DFT results

Within DFT-PBEsol, Sn4GeSi3 [R3m] is found to have an atomic volume of 27.2 Å³ per atom.
RuCo3GeSi3 [R3] (-1.5% biaxial strain in the (0001) plane) was studied in DFT-PBEsol, where its unit cell dimension a equals 6.258 Å, its length of lattice vector c equals 8.033 Å, its calculated density equals 7.949 g cm⁻³, its ⟨d_NN⟩ equals 2.319 Å, its shortest bond length from Si to its first coordination sphere equals 2.306 Å and its first-shell Si bond distance (max.) equals 2.883 Å.
Within DFT-PBE, MgGeNSb [P3m1] is found to have a ΔH_f of -0.12 eV per atom.
Within DFT-PBEsol, Cd3SbAs [Cmme] (at 4.5 GPa) is found to have an atomic volume of 24.6 Å³ per atom.
Within DFT-PBE, Cr3Mo3CN5 [No. 156] is found to have a calculated E_g of 0.00 eV.
Pb2SnNb3O9 [No. 164] was studied in DFT-PBEsol, where its unit cell dimension a equals 5.724 Å, its length of lattice vector c equals 6.939 Å, its calculated density equals 8.060 g cm⁻³, its ⟨d_NN⟩ equals 2.180 Å, its shortest bond length from O to its first coordination sphere equals 2.017 Å and its first-shell O bond distance (max.) equals 2.017 Å.
Within DFT-r2SCAN, NaCuVN2 [P-4m2] is found to have a magnetic moment per atom of 0.20 Bohr magnetons per atom.
Within GFN1-xTB (tight binding), ZrGeSi4N8 [R3m] is found to have an average electron effective mass of 1.37 m0.
LiAgP2S6 [C2] (-1.5% biaxial strain in the (010) plane, other dimensions held) was studied in PW91, where its average electron effective mass equals 1.46 m0.
orthorhombic-I hafnia [No. 61] ((100)-plane biaxial strain: +0.8%) was studied in SevenNet-0 (machine-learned potential), where its strain-induced change in total energy equals 1.210 meV/atom and its average in-plane normal stress (+ tensile, − compressive) equals 2.116 GPa.
CoNiO2 [No. 10] ((100)-plane biaxial strain: +2.4%) was studied in DFT-PBE, where its magnetic moment per atom equals 0.00 Bohr magnetons per atom.
Ti4Cr2Ge5 [No. 72] was studied in DFT-PBE, where its ΔH_f equals -0.48 eV per atom.
Within PET-MAD-S 1.6 (machine-learned potential), ordered Ge0.875Si0.125 [No. 156] ((0001)-plane biaxial strain: +1%) is found to have a strain-induced change in total energy of 2.050 meV/atom and an average in-plane normal stress (+ tensile, − compressive) of 1.432 GPa.
YSc3Al2N6 [No. 8] was studied in PET-MAD-S 1.6 (machine-learned potential) (remark: without LO-TO splitting), where its maximum zone-center phonon frequency (no LO-TO splitting) equals 761 cm-1.
Within DFT-PBE, LiAsF6 [R-3] (+2% biaxial strain in the (10-10) plane) is found to have a strain-induced change in total energy of 0.416 meV/atom and an average in-plane normal stress (+ tensile, − compressive) of 0.925 GPa.
Within PET-OMat-S (machine-learned potential), In4Ga3PAs6 [No. 160] (uniaxially strained by -0.5% along [0001]) is found to have an atomic volume of 26.6 Å³ per atom.
Within DFT-PBEsol, CoAl7 [No. 47] is found to have a unit cell dimension a of 2.805 Å, a b lattice parameter of 3.792 Å, a length of lattice vector c of 11.07 Å, a calculated density of 3.494 g cm⁻³, a ⟨d_NN⟩ of 2.629 Å and a shortest bond length from Al to its first coordination sphere of 2.463 Å.
Within SevenNet-0 (machine-learned potential), InGa3Al2N6 [No. 8] ((001)-plane biaxial strain: +1.5%) is found to have a strain-induced change in total energy of 6.022 meV/atom and an average in-plane normal stress (+ tensile, − compressive) of 5.239 GPa.
Within DFT-HSE06, In3ScO6 [No. 146] (cell parameters taken from In3GaO6) is found to have a calculated E_g (direct) of 3.848 eV.
HfSn2SiO8 [No. 65] ((001)-plane biaxial strain: +1.5%) was studied in revTPSS, where its average electron effective mass equals 0.27 m0.
A sheet of HfPtS2Se2 (+3.2% biaxial strain in its plane) was studied in SCAN, where its average electron effective mass equals 0.38 m0.
Within DFT-PBEsol, a sheet of WSe2 is found to have an E_vac − E_VBM of 5.19 eV.
TaNb2N3 [No. 38] was studied in DFT-PBE (remark: doubtful), where its DOS within ~0.2 eV of E_F equals 0.080 states/eV per atom.
Within DFT-PBE, YP2 [No. 191] is found to have a DOS within ~0.2 eV of E_F of 0.401 states/eV per atom and a mean Fermi velocity ⟨v_F⟩ of 9.405 10⁵ m/s.
Within PBE0, In2PSb [P-4m2] (+3.6% shear strain between [100] and [001]) is found to have a calculated E_g of 0.87 eV.
Within DFT-PBE, Tl2Pb2CrO6 [No. 139] (cell parameters taken from Tl2Pb2CuO6) is found to have a ⟨d_NN⟩ of 2.223 Å and an avg. NN distance at the Cr site (4 neighbors) of 1.916 Å.
ZrSnSe4 [No. 65] (at a pressure of 4.5 GPa) was studied in DFT-r2SCAN, where its unit cell dimension a equals 8.821 Å, its b lattice parameter equals 8.927 Å, its length of lattice vector c equals 3.881 Å, its calculated density equals 5.714 g cm⁻³, its ⟨d_NN⟩ equals 2.618 Å and its shortest bond length from Se to its first coordination sphere equals 2.617 Å.
TaGe [No. 216] was studied in DFT-PBEsol (remark: without LO-TO splitting), where its maximum zone-center phonon frequency (no LO-TO splitting) equals 243 cm-1.
Al3V3N8 [P-6] (-1.6% uniaxial strain along [1-100]) was studied in DFT-PBEsol, where its atomic volume equals 12.4 Å³ per atom.
Within DFT-r2SCAN, fcc nickel (spin-paired calculation) is found to have a total energy relative to the FM-initialised calculation of 114.8 meV per Ni atom.
ordered Mg0.5Zn0.5GeO3 [No. 146] was studied in DFT-PBE (remark: doubtful), where its orientationally averaged effective hole mass (harmonic average) equals 2.518 m0.
WSTe [R3m] (+2.25% shear strain between [0001] and [1-100]) was studied in PBE+D3(BJ), where its strain-induced change in total energy equals 1.022 meV/atom and its shear stress equals 0.736 GPa.